DFT results

The Te_Si-C_i complex in diamond cubic Si was studied in DFT-HSE06, where its net spin moment at charge +2 equals 0 Bohr magnetons. A random substitutional alloy of InLaO3 (Ia-3, #206) was studied in DFT-HSE06 (remark: The cell didn't keep the structure that is given, since its atoms moved up to 0.9 Å from their sites, so its values are those of a distorted form), where its calculated band gap with SOC equals 3.43 eV. Within r2SCAN with HSE06 band edges, the Va_Cd defect in cadmium beryllium sulfide (Cd3BeS4) (P-43m, #215) (remark: further charges may be stable) is found to have an emission linewidth at 300 K for electron capture by the -1 charge state of 0.40 eV. Within r2SCAN+rVV10, Pd(O2)F2 (P-1, #2) is found to have a calculated band gap of the monolayer of 1.40 eV. the Fe(BF4)F(110) surface (C2/c, #15) (F termination above BF) was studied in r2SCAN+U, where its site-projected magnetic moment of the outermost Fe atoms equals 3.38 Bohr magnetons. Within r2SCAN with HSE06 band edges, Cl on O's site in cubic Y2O3 (Ia-3) (remark: further charges may be stable) is found to have a number of unpaired electrons in the +1 charge state of 0.00 and a number of unpaired electrons in the 0 charge state of 1. Within DD-RSH-CAM, the Va_N defect in α-Si3N4 (site 2a at 0 0 0.29) is found to have a charge-state transition level (-2/-3) referenced to the VBM of 6.05 eV and a charge-state transition level (-2/-3) under the CBM of 1.25 eV. Within DFT-r2SCAN, a (10-11) slab of Ba3Ga2Al3 intermetallic (P6_3/mmc, #194) (Al termination above Ba) is found to have an electron work function of 2.1 eV. A random substitutional alloy of In0.636Sb0.364P (F-43m, #216) was studied in r2SCAN+rVV10 (remark: The cell didn't keep the structure that is given, since its atoms moved up to 1.6 Å from their sites, so its values are those of a distorted form), where its cell volume per atom equals 26 A^3/atom. Within r2SCAN with HSE06 band edges, the S_i defect in rhombohedral beta-CuSCN is found to have a charge-state transition level (0/-1) referenced to the VBM of 1.25 eV, a charge-state transition level (0/-1) under the CBM of 2.17 eV, a charge-state transition level (-1/-2) referenced to the VBM of 2.12 eV and a charge-state transition level (-1/-2) under the CBM of 1.30 eV. Si in dilute solid solution in φ-Mn3Al10 was studied in DFT-r2SCAN (remark: it replaces Al; with a chemical potential of -0.1 eV for the replaced atom), where its solution energy referenced to the solute's elemental chemical potential equals -0.33 eV. Within DFT-r2SCAN, the neutral Va_Si defect in scandium rhodium iridium silicide (ScRhIrSi2) (I-4m2, #119) (Si-rich) is found to have a defect formation energy of 3.3 eV.